Calculated properties

| Crystal | Space group | System | Functional | Remark | Result |
|---|---|---|---|---|---|
| In₂Cd₂Li₂Te₅Se | P1, No. 1 | - | PBEsol | - | orientationally averaged effective hole mass (harmonic average) 0.284 m_e; isotropic shear modulus μ (Hill approximation) 11.85 GPa; Hill-averaged Young's modulus 31.42 GPa; highest zone-center phonon frequency of the computed cell 389.1 1/cm; E_mix (ref. LiCdInSe₃ and LiCdInTe₃, both Cm) -4.709 meV per atom; Poisson's ratio (Hill) 0.325 |
| Al₃GaN₄ | P2₁, No. 4 | In_Ga defect, 1 out of 4 | optB88-vdW | doubtful: it includes the strain energy of another functional's geometry | substitutional energy 1.57 eV |
| FeBaSi₃ | I4mm, No. 107 | - | TM | - | mean density of states in a window of roughly ±0.4 eV centred on EF 0.836 states/eV per atom |
| YMg₃ | Pm-3m, No. 221 | Y_Mg× defect, 32-atom simulation cell | PBEsol | - | mean density of states in a window of roughly ±0.4 eV centred on EF 0.833 states/eV per atom |
| K3OBr | P4/mbm | (100) surface, 10.9 Å film | HISS | doubtful: it includes the strain energy of another functional's geometry | γ_surf 0.28 J m⁻² |
| Mg₃Se₂S | Pm, No. 6 | - | r2SCAN+rVV10 | - | average electron effective mass 0.23 m_e |
| Zn₂Cd₄Se₃Te₃ | P3m1, No. 156 | Ag_Cd defect (site 4 of 4), 1 out of 12 | HSE06 | - | theoretical largest energy gap near the Fermi level 1.229 eV; theoretical electronic gap between occupied and empty levels 0.000 eV |
| Al₄CuCo₂Ru | P4/mmm, No. 123 | Au_Co defect (site 1 of 2), 1 out of 8 | OFR2 | - | mean density of states in a window of roughly ±0.4 eV centred on EF 0.360 states/eV per atom |